First-principles data

Compound & Space group & Case & Theory & Lowering of the kink energy by relaxation [meV] & Number of missing neighbours per kink (within 3.32 Å, beyond the straight step's) \\
\hline
Pt & No. 225 & kink in the {100}-microfaceted close-packed step (A step) on the (111) surface, non-reconstructed (659) vicinal model, 9.7 Å between kinks, 9.1 Å terraces & PBEsol & 133 & 1 \\